Relaxed structures from a DFT study of a Si vacancy near the interface of pseudomorphic Si0.5Ge0.5 on Si(001)

They can include metastable forms and reference structures, such as a clean host or a free molecule. Learned potentials proposed many of the starting structures, and made any amorphous part.

A periodic cell (Ge60Si179, charge -2), relaxed in r2SCAN:
239
Lattice="12.174 0 0 0 12.174 0 0 0 33.1968" pbc="T T T"
Ge 7.93 0.604 0.681
Si 11.61 1.831 0.665
Si 3.061 3.03 0.726
Si 6.693 4.272 0.661
Ge 10.362 5.483 0.658
Ge 1.85 6.679 0.713
Si 5.481 7.972 0.686
Ge 9.136 9.174 0.694
Ge 0.645 10.32 0.697
Si 4.285 11.58 0.723
Ge 6.085 6.112 2.049
Ge 0.035 0.03 2.107
Si 3.66 1.213 2.112
Ge 7.26 2.457 2.104
Ge 11.004 3.636 2.095
Si 2.422 4.822 2.111
Ge 9.793 7.324 2.125
Si 1.235 8.503 2.124
Si 4.9 9.768 2.097
Si 8.491 10.969 2.123
Si 1.868 0.618 3.518
Si 5.451 1.796 3.518
Ge 9.132 3.048 3.521
Si 0.631 4.262 3.522
Ge 4.237 5.479 3.501
Ge 7.905 6.734 3.527
Si 11.639 7.884 3.52
Ge 3.061 9.153 3.512
Si 6.689 10.368 3.511
Ge 10.325 11.564 3.508
Si 6.077 -0.001 4.905
Ge 1.219 2.429 4.949
Ge 4.859 3.619 4.948
Si 0.02 6.066 4.894
Si 3.644 7.306 4.907
Si 7.282 8.564 4.901
Ge 10.989 9.703 4.91
Si 2.462 11.005 4.911
Ge 9.72 1.215 4.994
Ge 8.492 4.875 4.968
Si 7.844 0.617 6.335
Ge 1.838 6.66 6.321
Ge 5.467 7.905 6.298
Ge 9.115 9.091 6.33
Ge 0.638 10.416 6.343
Si 4.259 11.597 6.287
Si 11.568 1.814 6.384
Si 3.03 3.055 6.373
Si 6.679 4.221 6.362
Ge 10.387 5.477 6.356
Si 7.249 2.412 7.728
Si 10.977 3.623 7.737
Ge 4.836 9.775 7.714
Ge 8.534 10.985 7.734
Si 12.165 0.032 7.796
Ge 3.641 1.212 7.757
Si 2.448 4.846 7.76
Ge 6.066 6.05 7.765
Si 9.705 7.277 7.769
Ge 1.188 8.519 7.751
Ge 9.113 3.011 9.094
Si 7.904 6.689 9.138
Si 1.8 0.613 9.176
Si 5.468 1.86 9.159
Ge 0.611 4.233 9.174
Si 4.226 5.441 9.168
Ge 11.508 7.897 9.198
Ge 3.016 9.149 9.197
Ge 6.683 10.364 9.165
Si 10.361 11.54 9.158
Ge 8.49 4.864 10.535
Ge 6.08 0.055 10.593
Ge 9.712 1.174 10.568
Si 1.237 2.405 10.592
Si 4.811 3.634 10.552
Si 0.009 6.067 10.584
Ge 3.632 7.257 10.605
Ge 7.288 8.49 10.583
Si 10.887 9.742 10.577
Si 2.374 10.99 10.56
Si 7.908 0.609 12.027
Ge 11.573 1.793 11.995
Si 3.026 3.037 11.975
Ge 6.641 4.212 11.975
Ge 10.343 5.478 11.97
Si 1.788 6.633 11.996
Si 5.464 7.878 11.991
Si 9.095 9.167 11.987
Ge 0.553 10.356 11.966
Ge 4.187 11.594 11.974
Si 3.613 1.247 13.379
Si 7.296 2.409 13.4
Ge 10.915 3.636 13.438
Si 2.402 4.833 13.382
Ge 6.029 6.068 13.433
Ge 9.653 7.317 13.4
Ge 1.169 8.475 13.38
Ge 4.851 9.717 13.367
Si 8.522 10.968 13.381
Si 12.117 12.141 13.423
Ge 1.791 0.604 14.772
Ge 5.447 1.813 14.804
Si 9.054 3.04 14.816
Si 0.599 4.257 14.777
Si 4.183 5.436 14.81
Si 7.87 6.631 14.835
Ge 3.021 9.071 14.823
Ge 6.697 10.368 14.799
Si 10.305 11.549 14.799
Ge 11.484 7.943 14.854
Ge 9.652 1.197 16.218
Ge 1.174 2.455 16.218
Si 4.829 3.657 16.202
Si 8.452 4.817 16.229
Ge 12.141 6.045 16.216
Si 3.619 7.232 16.212
Ge 7.283 8.477 16.216
Ge 2.401 10.943 16.241
Si 6.037 12.16 16.235
Si 10.864 9.783 16.251
Si 7.815 0.572 17.65
Si 11.503 1.817 17.6
Si 3.04 3.043 17.587
Si 6.631 4.188 17.626
Si 10.277 5.432 17.589
Si 1.807 6.682 17.597
Si 5.424 7.873 17.576
Si 0.524 10.349 17.603
Si 4.247 11.553 17.624
Si 9.06 9.161 17.659
Si 6.059 6.062 18.936
Si 9.714 7.289 18.934
Si 1.184 8.515 18.936
Si 4.858 9.696 18.948
Si 3.616 1.228 18.959
Si 10.878 3.619 18.972
Si 2.41 4.857 18.953
Si 12.091 12.172 18.966
Si 7.147 2.333 19.068
Si 8.342 10.944 19.08
Si 1.783 0.584 20.28
Si 9.042 2.983 20.329
Si 0.568 4.238 20.298
Si 4.24 5.481 20.306
Si 7.897 6.677 20.29
Si 11.544 7.904 20.293
Si 3.009 9.156 20.278
Si 10.255 11.56 20.324
Si 5.329 1.628 20.528
Si 6.468 10.414 20.519
Si 4.826 3.641 21.643
Si 0 6.085 21.649
Si 3.669 7.337 21.638
Si 7.316 8.517 21.629
Si 11.019 9.765 21.649
Si 2.72 11.066 21.626
Si 9.551 1.15 21.722
Si 1.174 2.409 21.653
Si 8.495 4.851 21.655
Si 5.168 11.868 22.328
Si 0.773 10.416 22.923
Si 7.612 0.499 23.024
Si 11.485 1.797 22.991
Si 3.022 3.043 23.019
Si 6.672 4.234 23.012
Si 10.342 5.474 22.999
Si 1.844 6.716 22.99
Si 5.514 7.924 23.013
Si 9.162 9.153 22.992
Si 3.868 1.142 24.128
Si 5.015 9.943 24.122
Si 0.072 0.008 24.324
Si 9.769 7.324 24.347
Si 1.282 8.581 24.316
Si 7.326 2.414 24.369
Si 10.97 3.652 24.354
Si 2.446 4.89 24.351
Si 6.105 6.084 24.353
Si 8.557 10.982 24.365
Si 1.987 0.623 25.565
Si 3.181 9.24 25.56
Si 5.48 1.858 25.695
Si 9.152 3.051 25.711
Si 0.632 4.276 25.704
Si 4.281 5.494 25.71
Si 7.941 6.704 25.708
Si 11.62 7.945 25.682
Si 6.732 10.338 25.691
Si 10.413 11.573 25.688
Si 6.119 0.014 27.033
Si 1.302 2.42 26.993
Si 3.701 7.385 26.987
Si 2.498 10.987 26.991
Si 9.787 1.221 27.056
Si 4.895 3.668 27.072
Si 8.554 4.88 27.07
Si 0.034 6.115 27.054
Si 7.333 8.531 27.068
Si 10.996 9.754 27.061
Si 7.941 0.615 28.405
Si 11.638 1.831 28.381
Si 3.071 3.061 28.417
Si 6.724 4.272 28.429
Si 10.383 5.499 28.422
Si 1.881 6.747 28.38
Si 5.502 7.921 28.41
Si 9.163 9.142 28.421
Si 0.674 10.373 28.38
Si 4.296 11.582 28.398
Si 0.054 0.013 29.762
Si 3.679 1.228 29.772
Si 7.332 2.435 29.782
Si 11.009 3.655 29.759
Si 2.47 4.907 29.757
Si 6.102 6.097 29.783
Si 9.761 7.318 29.788
Si 1.256 8.554 29.763
Si 4.894 9.752 29.763
Si 8.547 10.972 29.78
Si 5.494 1.836 31.147
Si 9.171 3.045 31.125
Si 0.652 4.278 31.128
Si 7.923 6.71 31.145
Si 11.597 7.936 31.124
Si 3.078 9.146 31.14
Si 6.71 10.359 31.134
Si 10.391 11.585 31.12
Si 1.866 0.617 31.151
Si 4.282 5.49 31.154
Si 9.794 1.23 32.498
Si 1.26 2.45 32.511
Si 4.865 3.654 32.523
Si 8.511 4.86 32.483
Si 0.028 6.105 32.471
Si 3.687 7.327 32.51
Si 7.297 8.534 32.503
Si 10.98 9.759 32.481
Si 2.493 10.967 32.517
Si 6.076 12.172 32.502

A periodic cell (Ge60Si179, charge -2), relaxed in r2SCAN:
239
Lattice="12.174 0 0 0 12.174 0 0 0 33.1968" pbc="T T T"
Ge 7.903 0.613 0.687
Si 11.585 1.84 0.667
Si 3.038 3.043 0.722
Si 6.664 4.287 0.665
Ge 10.336 5.491 0.659
Ge 1.823 6.691 0.707
Si 5.453 7.986 0.68
Ge 9.108 9.181 0.696
Ge 0.621 10.33 0.694
Si 4.261 11.591 0.721
Ge 6.065 6.128 2.05
Ge 0.02 0.039 2.108
Si 3.647 1.225 2.109
Ge 7.243 2.47 2.104
Ge 10.989 3.646 2.096
Si 2.406 4.834 2.107
Ge 9.779 7.333 2.126
Si 1.222 8.513 2.122
Si 4.886 9.779 2.095
Si 8.475 10.977 2.125
Si 1.86 0.622 3.515
Si 5.442 1.8 3.518
Ge 9.123 3.049 3.521
Si 0.621 4.266 3.52
Ge 4.225 5.484 3.5
Ge 7.895 6.737 3.526
Si 11.632 7.887 3.519
Ge 3.054 9.155 3.511
Si 6.679 10.369 3.513
Ge 10.316 11.564 3.508
Si 6.078 0.003 4.905
Ge 1.22 2.432 4.947
Ge 4.859 3.624 4.946
Si 0.021 6.07 4.893
Si 3.646 7.31 4.907
Si 7.285 8.567 4.902
Ge 10.991 9.706 4.912
Si 2.464 11.008 4.91
Ge 9.721 1.215 4.994
Ge 8.494 4.878 4.967
Si 7.85 0.61 6.336
Ge 1.845 6.657 6.319
Ge 5.477 7.898 6.298
Ge 9.123 9.085 6.332
Ge 0.646 10.413 6.343
Si 4.267 11.591 6.286
Si 11.575 1.81 6.383
Si 3.037 3.052 6.37
Si 6.687 4.215 6.36
Ge 10.395 5.473 6.355
Si 7.265 2.408 7.727
Si 10.992 3.618 7.736
Ge 4.857 9.769 7.713
Ge 8.55 10.979 7.737
Si 0.007 0.029 7.796
Ge 3.658 1.209 7.753
Si 2.466 4.843 7.756
Ge 6.09 6.043 7.765
Si 9.725 7.271 7.771
Ge 1.208 8.516 7.751
Ge 9.132 3 9.094
Si 7.933 6.673 9.143
Si 1.824 0.605 9.172
Si 5.489 1.847 9.158
Ge 0.634 4.223 9.169
Si 4.253 5.427 9.162
Ge 11.535 7.886 9.198
Ge 3.044 9.133 9.194
Ge 6.706 10.348 9.17
Si 10.384 11.53 9.16
Ge 8.53 4.849 10.546
Si 2.413 10.981 10.549
Ge 6.112 0.043 10.592
Ge 9.742 1.165 10.569
Si 1.272 2.398 10.587
Si 4.843 3.622 10.55
Si 0.047 6.056 10.583
Ge 3.672 7.24 10.601
Ge 7.321 8.471 10.589
Si 10.92 9.73 10.578
Si 7.942 0.59 12.028
Ge 11.612 1.786 11.988
Si 3.064 3.02 11.976
Ge 6.676 4.192 11.976
Ge 10.395 5.46 11.979
Si 1.839 6.602 11.991
Si 5.501 7.849 11.999
Si 9.133 9.142 11.992
Ge 0.6 10.341 11.951
Ge 4.224 11.576 11.973
Si 3.663 1.233 13.378
Si 7.341 2.393 13.401
Si 2.456 4.809 13.397
Ge 6.066 6.036 13.448
Ge 9.695 7.291 13.41
Ge 1.231 8.454 13.351
Ge 4.898 9.697 13.365
Si 8.565 10.947 13.379
Si -0.001 12.13 13.4
Ge 10.992 3.624 13.455
Ge 1.838 0.592 14.764
Ge 5.496 1.792 14.811
Si 9.114 3.035 14.798
Si 0.685 4.218 14.822
Si 4.234 5.386 14.846
Si 7.909 6.594 14.848
Ge 11.564 7.91 14.822
Ge 3.071 9.041 14.814
Ge 6.742 10.345 14.802
Si 10.371 11.53 14.766
Ge 9.742 1.192 16.163
Si 8.494 4.779 16.248
Ge 0.033 6.033 16.22
Si 3.667 7.205 16.212
Ge 7.319 8.446 16.218
Si 10.954 9.754 16.195
Ge 2.454 10.924 16.211
Si 6.099 12.143 16.238
Ge 1.304 2.414 16.283
Si 4.893 3.606 16.258
Si 7.92 0.595 17.587
Si 11.568 1.811 17.581
Si 10.33 5.432 17.573
Si 1.876 6.641 17.617
Si 5.462 7.822 17.595
Si 9.164 9.12 17.576
Si 0.589 10.329 17.579
Si 4.283 11.53 17.603
Si 3.19 2.915 17.728
Si 6.703 4.104 17.685
Si 10.959 3.637 18.938
Si 9.746 7.285 18.919
Si 1.232 8.498 18.931
Si 4.9 9.689 18.917
Si 8.494 10.931 18.916
Si 12.159 12.162 18.934
Si 2.501 4.802 18.973
Si 6.097 6.003 18.954
Si 7.219 2.222 19.14
Si 3.864 1.074 19.166
Si 1.834 0.577 20.262
Si 9.116 3.057 20.268
Si 0.625 4.242 20.286
Si 7.888 6.77 20.283
Si 11.565 7.91 20.28
Si 3.063 9.106 20.284
Si 6.589 10.626 20.266
Si 10.31 11.593 20.275
Si 4.333 5.309 20.36
Si 5.768 0.918 20.969
Si 1.243 2.418 21.641
Si 8.494 4.909 21.627
Si 0.004 6.085 21.635
Si 3.681 7.24 21.622
Si 7.242 8.688 21.564
Si 10.933 9.761 21.619
Si 2.432 10.952 21.647
Si 9.721 1.26 21.652
Si 4.972 3.366 21.662
Si 7.707 0.76 22.762
Si 4.33 11.798 22.76
Si 11.565 1.854 22.983
Si 3.058 3.079 23.003
Si 6.665 4.309 22.999
Si 10.326 5.513 22.979
Si 1.827 6.72 22.986
Si 5.469 7.998 22.958
Si 9.074 9.202 22.954
Si 0.585 10.37 22.979
Si 4.861 9.915 24.196
Si 8.414 11.102 24.2
Si 12.153 0.029 24.342
Si 3.618 1.236 24.33
Si 7.311 2.483 24.327
Si 10.946 3.687 24.342
Si 2.423 4.902 24.345
Si 6.077 6.164 24.323
Si 9.71 7.366 24.316
Si 1.205 8.557 24.332
Si 3.062 9.228 25.62
Si 6.666 10.42 25.63
Si 10.265 11.627 25.627
Si 1.804 0.647 25.703
Si 5.462 1.871 25.668
Si 9.119 3.082 25.703
Si 0.593 4.307 25.703
Si 4.255 5.534 25.686
Si 7.9 6.746 25.693
Si 11.541 7.96 25.685
Si 6.068 0.047 27.032
Si 4.862 3.694 27.041
Si 3.644 7.385 27.008
Si 7.282 8.593 27.018
Si 10.907 9.804 27.016
Si 2.418 10.996 27.044
Si 9.724 1.254 27.055
Si 1.2 2.477 27.059
Si 8.511 4.914 27.055
Si 12.15 6.138 27.056
Si 7.89 0.644 28.408
Si 11.552 1.86 28.419
Si 3.037 3.089 28.408
Si 6.683 4.295 28.414
Si 10.332 5.519 28.424
Si 1.82 6.761 28.39
Si 5.464 7.96 28.388
Si 9.102 9.18 28.401
Si 0.578 10.393 28.386
Si 4.247 11.606 28.403
Si 0 0.036 29.776
Si 3.64 1.256 29.771
Si 7.287 2.464 29.781
Si 10.944 3.686 29.782
Si 2.43 4.925 29.76
Si 6.066 6.128 29.762
Si 9.71 7.349 29.771
Si 1.193 8.574 29.762
Si 4.855 9.775 29.76
Si 8.504 10.999 29.779
Si 1.829 0.635 31.149
Si 5.457 1.857 31.148
Si 9.119 3.066 31.141
Si 0.614 4.289 31.129
Si 4.25 5.516 31.143
Si 7.884 6.729 31.136
Si 11.546 7.95 31.124
Si 3.032 9.167 31.128
Si 6.673 10.378 31.134
Si 10.345 11.601 31.131
Si 6.048 0.018 32.502
Si 9.758 1.247 32.506
Si 1.229 2.465 32.513
Si 4.836 3.679 32.519
Si 8.473 4.884 32.488
Si 12.168 6.119 32.468
Si 3.654 7.349 32.502
Si 7.267 8.551 32.5
Si 10.946 9.773 32.486
Si 2.465 10.985 32.514

A periodic cell (Ge60Si179, charge -1, net moment 1 μB), relaxed in r2SCAN:
239
Lattice="12.174 0 0 0 12.174 0 0 0 33.1968" pbc="T T T"
Ge 7.911 0.59 0.691
Si 11.591 1.813 0.676
Si 3.046 3.017 0.731
Si 6.676 4.26 0.672
Ge 10.347 5.466 0.667
Ge 1.835 6.665 0.716
Si 5.466 7.958 0.688
Ge 9.118 9.156 0.701
Ge 0.629 10.305 0.7
Si 4.269 11.566 0.726
Ge 0.026 0.015 2.112
Si 3.654 1.202 2.113
Ge 7.252 2.447 2.11
Ge 10.997 3.623 2.101
Si 2.415 4.812 2.113
Ge 6.076 6.103 2.055
Ge 9.787 7.311 2.13
Si 1.229 8.491 2.125
Si 4.894 9.757 2.098
Si 8.482 10.956 2.127
Si 1.863 0.609 3.517
Si 5.446 1.787 3.52
Ge 9.127 3.038 3.524
Si 0.627 4.253 3.522
Ge 4.23 5.471 3.502
Ge 7.9 6.725 3.529
Si 11.636 7.875 3.52
Ge 3.057 9.144 3.511
Si 6.683 10.358 3.513
Ge 10.319 11.552 3.51
Ge 1.224 2.423 4.945
Ge 4.862 3.615 4.946
Si 0.023 6.061 4.892
Si 3.647 7.301 4.905
Si 7.286 8.558 4.9
Ge 10.992 9.697 4.909
Si 2.466 10.999 4.908
Si 6.08 12.168 4.904
Ge 9.725 1.208 4.993
Ge 8.497 4.868 4.967
Si 7.85 0.613 6.332
Ge 1.843 6.657 6.316
Ge 5.473 7.9 6.294
Ge 9.121 9.087 6.326
Ge 0.645 10.414 6.338
Si 4.266 11.593 6.282
Si 11.575 1.813 6.378
Si 3.036 3.052 6.368
Si 6.685 4.216 6.358
Ge 10.393 5.474 6.351
Ge 3.657 1.212 7.749
Si 7.264 2.411 7.722
Si 10.99 3.623 7.731
Ge 1.203 8.519 7.742
Ge 4.851 9.774 7.705
Ge 8.549 10.985 7.728
Si 0.008 0.035 7.787
Si 2.462 4.846 7.753
Ge 6.081 6.048 7.758
Si 9.72 7.276 7.762
Ge 9.129 3.013 9.086
Si 7.921 6.69 9.129
Si 10.381 11.546 9.145
Si 1.819 0.617 9.166
Si 5.484 1.861 9.151
Ge 0.628 4.236 9.165
Si 4.244 5.441 9.157
Ge 11.526 7.899 9.187
Ge 3.034 9.15 9.184
Ge 6.699 10.365 9.155
Si 4.835 3.638 10.542
Ge 8.515 4.868 10.525
Si 2.403 10.996 10.544
Ge 6.107 0.059 10.581
Ge 9.739 1.179 10.558
Si 1.265 2.413 10.581
Si 0.034 6.073 10.571
Ge 3.658 7.262 10.588
Ge 7.313 8.494 10.569
Si 10.917 9.751 10.559
Ge 0.586 10.362 11.946
Si 7.936 0.614 12.014
Ge 11.605 1.8 11.981
Si 3.053 3.047 11.967
Ge 6.667 4.219 11.963
Ge 10.37 5.487 11.956
Si 1.818 6.639 11.978
Si 5.49 7.884 11.974
Si 9.125 9.181 11.963
Ge 4.216 11.599 11.958
Ge 4.889 9.725 13.35
Si 3.648 1.255 13.361
Si 7.332 2.418 13.383
Ge 10.955 3.646 13.42
Si 2.438 4.85 13.372
Ge 6.06 6.078 13.417
Ge 9.692 7.34 13.371
Ge 1.213 8.485 13.358
Si 8.557 10.976 13.366
Si 12.16 12.146 13.402
Ge 1.835 0.606 14.757
Ge 5.483 1.823 14.783
Si 9.096 3.049 14.792
Si 0.637 4.271 14.764
Si 4.218 5.46 14.805
Si 7.907 6.669 14.797
Ge 11.53 7.955 14.822
Ge 3.065 9.078 14.806
Ge 6.734 10.375 14.784
Si 10.352 11.552 14.772
Si 6.083 0.001 16.211
Ge 9.703 1.198 16.185
Ge 1.216 2.46 16.194
Si 4.865 3.669 16.175
Si 8.516 4.863 16.164
Ge 0.016 6.069 16.194
Si 3.677 7.264 16.218
Ge 7.319 8.492 16.211
Si 10.915 9.787 16.222
Ge 2.46 10.945 16.227
Si 6.692 4.267 17.534
Si 7.879 0.548 17.615
Si 11.547 1.821 17.575
Si 3.078 3.047 17.569
Si 10.323 5.461 17.556
Si 1.856 6.7 17.582
Si 5.464 7.945 17.613
Si 9.109 9.188 17.632
Si 0.579 10.351 17.575
Si 4.319 11.535 17.618
Si 3.667 1.212 18.921
Si 7.285 2.431 18.9
Si 10.939 3.646 18.925
Si 2.451 4.865 18.929
Si 6.094 6.087 18.911
Si 9.75 7.31 18.905
Si 1.242 8.533 18.926
Si 12.138 12.167 18.934
Si 5.031 9.79 19.035
Si 8.317 10.906 19.071
Si 1.821 0.597 20.267
Si 5.494 1.785 20.291
Si 9.113 3.026 20.273
Si 0.609 4.253 20.27
Si 4.279 5.47 20.284
Si 7.92 6.704 20.266
Si 11.579 7.906 20.273
Si 3.105 9.155 20.255
Si 10.272 11.543 20.257
Si 6.149 12.015 21.461
Si 9.727 1.198 21.633
Si 1.218 2.424 21.627
Si 4.88 3.631 21.63
Si 8.522 4.866 21.623
Si 0.008 6.08 21.631
Si 3.661 7.312 21.621
Si 7.307 8.536 21.591
Si 10.952 9.74 21.619
Si 2.45 10.951 21.629
Si 7.868 0.565 22.929
Si 4.326 11.56 22.917
Si 11.56 1.817 22.981
Si 3.05 3.031 22.983
Si 6.7 4.252 22.987
Si 10.348 5.472 22.983
Si 1.838 6.691 22.983
Si 5.498 7.922 22.961
Si 9.119 9.126 22.964
Si 0.612 10.344 22.975
Si 3.675 1.189 24.314
Si 7.306 2.402 24.318
Si 10.958 3.644 24.344
Si 2.441 4.86 24.342
Si 6.092 6.088 24.334
Si 9.738 7.303 24.337
Si 1.219 8.518 24.34
Si 4.877 9.743 24.32
Si 8.518 10.954 24.326
Si 0.002 12.166 24.341
Si 1.841 0.6 25.685
Si 5.483 1.814 25.69
Si 9.127 3.024 25.692
Si 0.612 4.256 25.702
Si 4.268 5.47 25.7
Si 7.916 6.688 25.7
Si 11.567 7.907 25.702
Si 3.054 9.129 25.688
Si 6.699 10.337 25.692
Si 10.343 11.557 25.696
Si 9.743 1.207 27.064
Si 1.228 2.426 27.055
Si 4.877 3.639 27.057
Si 8.523 4.854 27.057
Si 0.003 6.082 27.066
Si 3.653 7.3 27.053
Si 7.306 8.514 27.06
Si 10.956 9.734 27.063
Si 2.44 10.951 27.053
Si 6.09 12.163 27.055
Si 7.912 0.599 28.422
Si 11.575 1.818 28.42
Si 3.051 3.037 28.421
Si 6.699 4.246 28.425
Si 10.348 5.466 28.423
Si 1.831 6.694 28.424
Si 5.478 7.899 28.417
Si 9.128 9.124 28.426
Si 0.615 10.346 28.416
Si 4.264 11.558 28.418
Si 3.655 1.209 29.784
Si 7.303 2.419 29.793
Si 10.965 3.641 29.787
Si 2.445 4.866 29.785
Si 6.083 6.073 29.783
Si 9.733 7.293 29.785
Si 1.221 8.525 29.784
Si 4.871 9.727 29.774
Si 8.522 10.953 29.79
Si 0.016 12.17 29.785
Si 9.135 3.029 31.147
Si 0.624 4.247 31.146
Si 7.902 6.687 31.148
Si 11.564 7.91 31.136
Si 3.052 9.126 31.148
Si 6.687 10.341 31.143
Si 10.359 11.565 31.139
Si 1.84 0.599 31.16
Si 5.469 1.82 31.157
Si 4.264 5.471 31.161
Si 9.77 1.213 32.513
Si 1.239 2.428 32.526
Si 4.85 3.64 32.532
Si 8.49 4.847 32.498
Si 0.009 6.084 32.48
Si 3.671 7.311 32.515
Si 7.281 8.515 32.506
Si 10.958 9.738 32.491
Si 2.475 10.951 32.523
Si 6.059 12.157 32.509
